First-principles data

Zr2PbSiO8 (I-4m2)
functional: PBEsol
remark: doubtful: the cell and its end members may not have kept one structure
ΔH_mix relative to ZrSiO4 (I41/amd) and ZrPbO4 (I41/amd): 62.70 meV per atom